When the Cr$_{Mo}$ defect in pyrochlore Y$_{2}$Mo$_{2}$O$_{7}$ (1 in 8) is calculated with DFT (r2SCAN), the lattice parameter along the a axis is 10.23 Å, the average distance from the dopant site to its 6 nearest neighbors is 2.000 Å and the relative change in volume per atom is -0.993 %.

When As substituting for P (site 2 of 7) in TaNbMo5P7 in P3m1 (1 in 21) is calculated with DFT (r2SCAN), the lattice parameter along the a axis is 3.263 Å, the unit-cell parameter c is 22.62 Å, the average distance from the dopant site to its 6 nearest neighbors is 2.551 Å and the relative change in volume per atom is 0.512 %.

When the Hf$_{Co}$ defect in L12 TaCo$_{3}$ (1 in 24) is calculated with DFT (r2SCAN), the lattice parameter along the a axis is 3.639 Å, the average distance from the dopant site to its 12 nearest neighbors is 2.662 Å and the relative change in volume per atom is 3.208 %.

We ran DFT (PBEsol) on SrZrAs$_{2}$O$_{8}$ in C2/m, no. 12 and found that its lattice parameter along the a axis is 8.486 Å, its b lattice parameter is 5.604 Å and its unit-cell parameter c is 7.557 Å.

When the Cd$_{Al}$ defect in Ga$_{3}$AlSb$_{4}$ in Pm, no. 6 (1 in 4) is calculated with DFT (r2SCAN), the lattice parameter along the a axis is 7.185 Å, the b lattice parameter is 4.325 Å, the unit-cell parameter c is 7.523 Å, the average distance from the dopant site to its 4 nearest neighbors is 2.765 Å and the relative change in volume per atom is 0.796 %.

We ran DFT (r2SCAN) on pyrite-type palladium pernitride and found that its lattice parameter along the a axis is 5.054 Å.

We ran DFT (PBEsol) on the Cu$_{Co}$ defect (next to 4 Co, 6 Fe and 4 Ni) in Fe$_{3}$Co$_{3}$Ni in P1, no. 1 (1 in 12) and found that its lattice parameter along the a axis is 2.422 Å, its b lattice parameter is 3.948 Å, its unit-cell parameter c is 8.239 Å, its average distance from the dopant site to its 14 nearest neighbors is 2.586 Å and its relative change in volume per atom is 0.219 %.

When In substituting for Cr in Fr2CrSe2 in Ibam (1 in 6) is calculated with DFT (PBEsol), the lattice parameter along the a axis is 7.496 Å, the b lattice parameter is 14.62 Å, the unit-cell parameter c is 6.755 Å, the average distance from the dopant site to its 4 nearest neighbors is 2.601 Å and the relative change in volume per atom is 1.794 %.

We ran DFT (PBEsol) on MnCu$_{3}$Te$_{4}$ in P$\bar{4}$3m, no. 215 and found that its lattice parameter along the a axis is 5.738 Å.

We ran r²SCAN+D3(BJ) on Sb substituting for Te in TaWS2Te2 in P-6m2 (1 in 8) and found that its lattice parameter along the a axis is 3.395 Å, its unit-cell parameter c is 13.21 Å, its average distance from the dopant site to its 3 nearest neighbors is 2.780 Å and its relative change in volume per atom is -0.674 %.

When Zr substituting for La in LaYPt2 in Amm2 (1 in 6) is calculated with DFT (r2SCAN), the lattice parameter along the a axis is 4.511 Å, the b lattice parameter is 3.828 Å, the unit-cell parameter c is 10.72 Å, the average distance from the dopant site to its 7 nearest neighbors is 2.886 Å and the relative change in volume per atom is -2.262 %.

We ran DFT (r2SCAN) on CrN$_{2}$ (chromium dinitride) in P$\bar{6}$m2, no. 187 and found that its lattice parameter along the a axis is 2.707 Å and its unit-cell parameter c is 3.678 Å.

When the Sc$_{In}$ defect (site 2 of 2) in CdIn$_{2}$Se$_{4}$ (cadmium indium selenide) in Fmm2, no. 42 (1 in 8) is calculated with DFT (r2SCAN), the lattice parameter along the a axis is 8.264 Å, the b lattice parameter is 8.264 Å, the unit-cell parameter c is 24.03 Å, the average distance from the dopant site to its 4 nearest neighbors is 2.580 Å and the relative change in volume per atom is 0.240 %.

When the Y$_{Nb}$ defect in NbW$_{2}$ in Fd$\bar{3}$m, no. 227 (1 in 8) is calculated with DFT (r2SCAN), the lattice parameter along the a axis is 7.525 Å, the average distance from the dopant site to its 16 nearest neighbors is 3.176 Å and the relative change in volume per atom is 1.598 %.

We ran DFT (r2SCAN) on Mo substituting for Zr in ZrPd5As in P4/mmm (1 in 4) and found that its lattice parameter along the a axis is 4.018 Å, its unit-cell parameter c is 7.036 Å, its average distance from the dopant site to its 12 nearest neighbors is 2.811 Å and its relative change in volume per atom is -0.780 %.

We ran DFT (PBEsol) on GdPdCd in P31m and found that its lattice parameter along the a axis is 7.533 Å and its unit-cell parameter c is 3.898 Å.

We ran DFT (r2SCAN) on Ta$_{4}$W$_{3}$ in I4/mmm, no. 139 and found that its lattice parameter along the a axis is 3.222 Å and its unit-cell parameter c is 22.90 Å.

We ran DFT (r2SCAN) on the Sr$_{Ba}$ defect in BaC$_{2}$ (barium carbide) in C2/c, no. 15 (1 in 8) and found that its lattice parameter along the a axis is 7.591 Å, its b lattice parameter is 4.654 Å, its unit-cell parameter c is 8.324 Å, its average distance from the dopant site to its 8 nearest neighbors is 2.921 Å and its relative change in volume per atom is -1.888 %.

We ran DFT (PBEsol) on a (11$\bar{2}$0)-oriented film of TaMo$_{2}$C (about 8 Å thick (on the ordered crystal's own axes)) and found that its lattice parameter along the a axis is 5.190 Å, its b lattice parameter is 14.20 Å, its mean distance to the closest neighbouring atom is 2.216 Å and its thickness between the outermost atoms is 6.264 Å.

We ran DFT (r2SCAN) on Ir$_{3}$Si$_{2}$ in P$\bar{3}$m1, no. 164 and found that its lattice parameter along the a axis is 3.979 Å, its unit-cell parameter c is 5.145 Å, its calculated density is 14.90 g cm⁻³, its mean distance to the closest neighbouring atom is 2.411 Å and its smallest interatomic separation is 2.382 Å. When Ir3Si2 (hexagonal, P63/mmc) is measured, the density is 15.22 g/cm³.

When a (0001)-oriented film of Nb$_{4}$W$_{3}$ (about 13 Å thick ({111} on the underlying cubic axes)) is calculated with DFT (PBEsol), the lattice parameter along the a axis is 4.541 Å, the mean distance to the closest neighbouring atom is 2.667 Å and the thickness between the outermost atoms is 11.38 Å.

When the Cl$_{S}$ defect (site 4 of 4) in a sheet of Hf$_{3}$TiS$_{4}$Se$_{4}$ (1 in 12) is calculated with DFT (r2SCAN), the lattice parameter along the a axis is 3.667 Å, the b lattice parameter is 12.67 Å, the thickness between the outermost atoms is 3.212 Å, the average distance from the dopant site to its 3 nearest neighbors is 2.720 Å and the change in the in-plane area per atom is 0.056 %.

When SnGeSe$_{3}$ in P2$_{1}$/c, no. 14 is calculated with r²SCAN+rVV10, the lattice parameter along the a axis is 7.490 Å, the b lattice parameter is 10.44 Å, the unit-cell parameter c is 7.273 Å, the calculated density is 5.178 g cm⁻³, the mean distance to the closest neighbouring atom is 2.442 Å and the β (conventional cell) is 105.0 °.

We ran r²SCAN+D3(BJ) on Nb substituting for Sb (site 2 of 4) in Sb8Te3 in R-3m (12.5% Nb) and found that its lattice parameter along the a axis is 3.996 Å, its unit-cell parameter c is 68.80 Å, its average distance from the dopant site to its 3 nearest neighbors is 2.819 Å and its relative change in volume per atom is -8.385 %.

We ran DFT (r2SCAN) on the Te$_{Se}$ defect in wurtzite magnesium selenide in P6$_{3}$mc, no. 186 (1 in 18) and found that its lattice parameter along the a axis is 4.235 Å, its unit-cell parameter c is 6.840 Å, its average distance from the dopant site to its 4 nearest neighbors is 2.745 Å and its relative change in volume per atom is 1.437 %.

We ran DFT (r2SCAN) on the Pb$_{Mg}$ defect in BaCaMg in C2/m, no. 12 (1 in 12) and found that its lattice parameter along the a axis is 12.13 Å, its b lattice parameter is 7.167 Å, its unit-cell parameter c is 7.412 Å, its average distance from the dopant site to its 12 nearest neighbors is 3.805 Å and its relative change in volume per atom is -0.999 %.

We ran hybrid DFT (HSE06) on Cs2ZrSe3 in Cmcm and found that its lattice parameter along the a axis is 13.37 Å, its b lattice parameter is 9.564 Å and its unit-cell parameter c is 7.177 Å.

We ran DFT (r2SCAN) on AuCu$_{2}$InSn$_{4}$ in P$\bar{3}$m1, no. 164 and found that its lattice parameter along the a axis is 4.348 Å, its unit-cell parameter c is 10.77 Å, its calculated density is 8.605 g cm⁻³, its mean distance to the closest neighbouring atom is 2.708 Å and its smallest interatomic separation is 2.657 Å.

We ran DFT (PBEsol) on CoNi$_{5}$ in Cmmm, no. 65 and found that its lattice parameter along the a axis is 3.466 Å, its b lattice parameter is 10.41 Å and its unit-cell parameter c is 3.459 Å.

We ran hybrid DFT (HSE06) on S substituting for O (site 2 of 5) in Lu2SiO5 in P21/c (1 in 20) and found that its lattice parameter along the a axis is 9.424 Å, its b lattice parameter is 6.542 Å, its unit-cell parameter c is 6.797 Å, its avg. dopant–NN distance is 2.095 Å and its relative change in volume per atom is 4.478 %.

We ran DFT (r2SCAN) on ZnAu2F8 in P21/c and found that its lattice parameter along the a axis is 5.517 Å, its b lattice parameter is 5.508 Å and its unit-cell parameter c is 10.77 Å.

We ran DFT (r2SCAN) on the Ag$_{Ni}$ defect (site 2 of 3) in Co$_{2}$Pt$_{2}$Ni$_{3}$ in R3m, no. 160 (16.7% Ag) and found that its lattice parameter along the a axis is 2.639 Å, its unit-cell parameter c is 44.43 Å, its average distance from the dopant site to its 12 nearest neighbors is 2.748 Å and its relative change in volume per atom is 3.698 %.